Computed values

We ran ωB97M-V/SMD//B3LYP-D4 with no outer waters on [In(C<sub>5</sub>H<sub>7</sub>NO<sub>4</sub>)(H<sub>2</sub>O)<sub>3</sub>]+ (solvent: water) (distorted octahedral, singlet, ligand bound by 1 amine N and 2 carboxyl O; ligand, in any protonation state: L-glutamate) and found that its minimum WBI of the In–O bonds to the ligand's carboxyl donor atoms is 0.37, its largest Wiberg index of the In–O bonds to carboxyl donor atoms is 0.41, its In–N(amino) WBI is 0.36, its smallest WBI between In and a coordinated water molecule is 0.29 and its max Wiberg BO for In–aqua bonds is 0.31.